Computed values

## BaCoPuSe3 in Cmcm, orthorhombic
r2SCAN+rVV10 results
magnetic moment per atom: 0.50 μ_B/atom